First-principles data

According to rSCAN, zirconium copper sulfide (Zr$_{2}$CuS$_{4}$) (I4$_{1}$/amd, tetragonal) has a density of states within about 0.4 eV of the Fermi level of 0.379 states/eV per atom.
At the HSE06 level, the (10-10) surface of Hf2VC3 (P-3m1) (5.5 Å film) shows a work function of 3.34 eV.
At the r2SCAN level, the (100) surface of Au4ZnGe (Fddd) (9.4 Å film) (remark: doubtful: it includes the strain energy of another functional's geometry) shows a surface energy of 0.51 J/m2.
According to PBEsol, a neutral Zn vacancy in TiNi9Zn2 (P4/mmm) (48-atom cell, from the pure elements) has a formation energy of 2.60 eV.
According to r2SCAN, the (0 0 1) facet of beta-Mn-type Mo$_{3}$Al$_{2}$C (6.8-Å-thick slab) has a surface energy of 2.51 J/m2.
According to PBEsol, the P$_\text{O}$ defect (site 3 of 4) in barium vanadium oxide (Ba$_{2}$VO$_{4}$) (P2$_{1}$/c, monoclinic) (1/16 substitution) has a density of states within about 0.4 eV of the Fermi level of 0.377 states/eV per atom, a spin polarisation near the Fermi level of 76.92 %, a net spin moment of the cell of 3 μB and a largest spin moment on one atom of 0.557 μB.
According to PBEsol, In substituting for Pb (next to 6 Se) in Pb5Se2Te3 (C2/m) (1 in 15) has a substitution energy of 0.55 eV.
At the optPBE-vdW level, Al$_{2}$BAs$_{3}$ (Imm2, orthorhombic) shows a formation energy of -0.25 eV/atom.
According to PBEsol, In$_{3}$P$_{2}$As (P6$_{3}$mc, hexagonal) has a theoretical smallest direct gap of 0.201 eV.
According to MS-PBEl, the Zn$_\text{Al}$ defect (site 2 of 2) in gallium aluminum nitride (Ga$_{3}$Al$_{4}$N$_{7}$) (R-3m, rhombohedral) (Zn doping level: 25%) (remark: doubtful: the moment doesn't fit the electron count, so bands are partly filled on this k-mesh) has a theoretical widest gap near the Fermi level of 2.050 eV and a theoretical gap between filled and empty levels of 0.000 eV.
According to HSE06, Hf$_{3}$GeCN (P-3m1, trigonal) has a density of states within about 0.4 eV of the Fermi level of 0.247 states/eV per atom, a shear modulus (Hill average) of 122.9 GPa, a Young's modulus (Hill average) of 305.2 GPa, an elastic constant C11 of 355.3 GPa, an elastic constant C12 of 92.42 GPa and an elastic constant C13 of 139.9 GPa.
According to r²SCAN+D3(BJ)-ATM+SOC, a sheet of Nb3S4 (P-3m1) (1 layer) has a work function of 5.83 eV.